Crystal	Symmetry	Case	Theory	Largest eigenvalue of κ_lat (r2SCAN, phonon BTE, T = 300 K) [W/m·K]	Isotopically pure average lattice thermal conductivity at 300 K (r2SCAN, BTE) [W/m·K]	Four-phonon (4ph) share of scattering among the phonons responsible for heat transport at 300 K from the Peierls–Boltzmann equation in r2SCAN [%]	Thermal-conductivity-weighted median phonon mean free path at 300 K from r2SCAN BTE calculations [nm]	a-axis lattice thermal conductivity at 300 K (r2SCAN, phonon BTE) [W/m·K]	b-axis lattice thermal conductivity at 300 K from the Boltzmann transport equation with r2SCAN [W/m·K]
AlBN2	I-42d, no. 122	temperature: 300, grain: 20	r2SCAN meta-GGA	120.13	115.84	1.1	144.1	120.13	120.13